Calculated properties

We ran Boltzmann equation in the hybrid HSE06, with S's mass set to 128 on Zn2SiS4 in I-42m (temperature: 300, mass of: S, mass: 128.0) and found that its off-diagonal share of the phonon thermal conductivity at 300 K in an HSE06 BTE calculation with the mass of one atomic species changed is 0.90 %, its four-phonon scattering fraction for heat-carrying phonons at 300 K (BTE, HSE06, one element's mass changed) is 8.3 %, its Λ50% of κL accumulation (300 K, BTE, HSE06, one element's mass changed) is 108.8 nm, its κ_lat(300 K) along the a axis from the BTE with HSE06 force constants and mass substitution on one element is 6.51 W/(m K), its b-axis lattice thermal conductivity κ_lat at 300 K with mass substitution on one element (HSE06, phonon BTE) is 6.51 W/(m K) and its κ_lat,c (300 K, BTE, HSE06, mass substitution on one element) is 10.19 W/(m K).

We ran PBE0 on perovskite yttrium orthoscandate and found that its electronic contribution to the dielectric constant is 4.05, its lowest zone-center optical phonon frequency is 97 cm-1 and its highest zone-centre vibrational frequency including the LO shift is 716 cm-1.